Computed values

| crystal | symmetry | system | functional | result |
|---|---|---|---|---|
| trigonal CaCd2P2 | P-3m1 | (0001) in-plane biaxial strain of +1% | GGA-PBEsol | harmonic mean of the directional hole effective masses 0.170 m₀; E(ε) − E(0) 1.701 meV/atom; average in-plane stress (tensile positive) 1.420 GPa |
| LiVSe2 | R-3m | at 6 GPa | GGA-PBEsol | average volume per atom 16 A^3/atom |